r2SCAN+rVV10 gives an unsupported 6-cation-layer Hf0.5Zr0.5O2 (001) slab cleaved from the tetragonal P42/nmc phase (indexed on a 3.6 × 3.6 × 5.2 Å cell, Hf and Zr in alternate planes, with 1 HF taken up on each face per 26 Å² cell) (remark: not checked against measurements; the film left that phase as it relaxed, and what it became depends on the search) an excess normal force per unit width per face along the 5.06 Å cell edge (positive in tension) of -5.32 N/m, a surface excess stress per side of the slab, at right angles to the 5.06 Å cell axis (negative if compressive) of -4.15 N/m and a magnitude of the excess shear stress per face along the 5.06 Å cell edge of 1.96 N/m.